[r2SCAN] OsScO4 in P2/c, #13: mass per unit volume = 7.28 g/cm^3, cohesive energy = 6.15 eV atom⁻¹
[r2SCAN] PbInAu in F-43m, #216: mass per unit volume = 10.97 g/cm^3, E_hull (compound itself excluded from the hull) = 41 meV atom⁻¹, cohesive energy = 3.04 eV atom⁻¹, Fermi-level density of states = 0.38 per eV per atom
[PBEsol] Ag2SrO4 in I41/a, #88: mass per unit volume = 6.44 g/cm^3
[r2SCAN] Ni3Pd in R-3m: mass per unit volume = 9.93 g/cm^3, cohesive energy = 4.47 eV atom⁻¹, Fermi-level density of states = 1.019 per eV per atom
[r2SCAN] PtIr2Mg5 in R-3m, #166: mass per unit volume = 9.16 g/cm^3, E_hull (compound itself excluded from the hull) = 52 meV atom⁻¹, cohesive energy = 4.02 eV atom⁻¹, Fermi-level density of states = 0.28 per eV per atom
[r2SCAN+U] Co4Al2O9 in P-3c1: mass per unit volume = 5.64 g/cm^3, E_hull (compound itself excluded from the hull) = 46 meV atom⁻¹
[PBE] BiCs6Sb in P-6, #174: mass per unit volume = 3.40 g/cm^3, E_hull (compound itself excluded from the hull) = 9 meV atom⁻¹, cohesive energy = 1.54 eV atom⁻¹, Fermi-level density of states = 0.26 per eV per atom
[r2SCAN+rVV10] Au3Nd3Sb4 in I-43d, #220: mass per unit volume = 9.95 g/cm^3
[r2SCAN] Al2CO in Pmc21, #26: mass per unit volume = 3.07 g/cm^3, cohesive energy = 5.84 eV atom⁻¹ [measured: Al2CO (wurtzite, P63mc): density = 3.09 g/cm³ (X-ray density)]
[r2SCAN+D4] C6H3N2Br5 in P1, #1, nonmagnetic calculation: mass per unit volume = 2.80 g/cm^3
[PBE] Ga2Mn3Cr3C2 in R-3m, #166: mass per unit volume = 7.01 g/cm^3, E_hull (compound itself excluded from the hull) = 70 meV atom⁻¹, cohesive energy = 4.55 eV atom⁻¹, Fermi-level density of states = 0.92 per eV per atom
[PBE] Gd3Si5B in P-62m: mass per unit volume = 6.37 g/cm^3, E_hull (compound itself excluded from the hull) = 66 meV atom⁻¹, cohesive energy = 5.04 eV atom⁻¹, Fermi-level density of states = 0.58 per eV per atom